With r²SCAN+rVV10 with HSE06 band edges, we obtain for monolayer MoTe2 on As(01-12) (remark: this method failed a lab check: a barrier's change between two contacts, against spectra) a Schottky barrier Φn of 0.673 eV and a Schottky barrier Φp of 0.703 eV.

With a dielectric-dependent hybrid+SOC, we obtain for the K0.5Na0.5Ta0.5Nb0.5O3/KSb0.5Ta0.5O3 heterojunction (substrate: KSb0.5Ta0.5O3(001)) a valence band step from KSb0.5Ta0.5O3 to K0.5Na0.5Ta0.5Nb0.5O3 of 0.476 eV, a calculated band gap of K0.5Na0.5Ta0.5Nb0.5O3 of 3.393 eV and a calculated band gap of KSb0.5Ta0.5O3 of 5.050 eV.

With r²SCAN+rVV10, we obtain for P63/mmc BaAgP(10-10) covered by Fd-3m Ge(100) an interface separation energy of 1.29 J/m2, a minimum interfacial distance of 2.37 angstrom and an interfacial dipole energy of 0.91 eV.

Calculations on the Ge/AlP0.75As0.25 heterojunction (substrate: Ge(110)) with HSE06+SOC (remark: this method failed a lab check: barrier for electrons) yield a conduction band step from Ge to AlP0.75As0.25 of -0.209 eV.